At the HSE06 level, NbRuCu (P63/mmc) shows a lowest zone-center optical phonon frequency (negative if imaginary) of 40.64 cm-1.
According to HSE03, TaSiP (P4/nmm) has an elastic tensor component C33 of 458.0 GPa, an elastic tensor component C44 of 107.7 GPa, a Poisson's ratio (Voigt–Reuss–Hill average) of 0.222, a longitudinal acoustic velocity (polycrystalline average) of 6.421 km s⁻¹, a transverse wave speed cT in a polycrystalline solid of 3.840 km s⁻¹ and a Debye temperature (elastic) of 513.1 K.
According to r2SCAN+rVV10, C3VZr2 (I4/mmm) has a formation enthalpy of -0.74 eV per atom.
At the LAK level, CoCrTa2 (Fm-3m) shows an electronic DOS in a window of about ±0.2 eV centered on the Fermi energy of 0.556 states/eV per atom, a mean magnitude of the group velocity on the Fermi surface of 3.041 10⁵ m/s, a spin polarization near EF of 65.79 % and a highest spin moment of any atom of 1.625 μ_B.
According to HSE03, AlCaMgZn2 (I-4m2) (remark: without LO-TO splitting) has an ω_max(Γ) of 260 cm-1.
According to PBEsol, NbO8Si2Y (I-4m2) has an elastic tensor component C13 of 134.1 GPa, an elastic tensor component C33 of 469.2 GPa, an elastic tensor component C44 of 89.66 GPa, a Poisson's ratio (Voigt–Reuss–Hill average) of 0.303, a longitudinal acoustic velocity (polycrystalline average) of 8.504 km s⁻¹ and a transverse wave speed cT in a polycrystalline solid of 4.524 km s⁻¹.
According to r2SCAN+D3(BJ)-ATM, Ag2GaLuS4 (I-4) has a calculated Eg (direct) of 2.215 eV.
According to PET-OMat-S (machine-learned potential), Ba2Sr2Ag (P4/mmm) has a VRH shear modulus G of 7.40 GPa, a modulus of elasticity (Hill average) of 18.79 GPa, an elastic tensor component C11 of 25.03 GPa, an elastic tensor component C12 of 9.27 GPa, an elastic tensor component C13 of 6.69 GPa and an elastic tensor component C33 of 27.32 GPa.
According to DD-r2SCANH, SiF4 (silicon tetrafluoride) (I-43m) (at p = 8 GPa) has a calculated bandgap energy of 15.03 eV.
According to optB86b-vdW, Hf4GaSi (I422) has an electronic DOS in a window of about ±0.2 eV centered on the Fermi energy of 0.661 states/eV per atom.
According to PET-OMAD-S (machine-learned potential), AuCaSb (P63mc) has an elastic tensor component C44 of 36.46 GPa, a Poisson's ratio (Voigt–Reuss–Hill average) of 0.290, a longitudinal acoustic velocity (polycrystalline average) of 3.463 km s⁻¹, a transverse wave speed cT in a polycrystalline solid of 1.883 km s⁻¹ and a Debye temperature (elastic) of 217.8 K.
According to MACE-MPA-0 (machine-learned potential), Hg4Zn4Se5S3 (P1) has a volume of 25.6 Å³ per atom.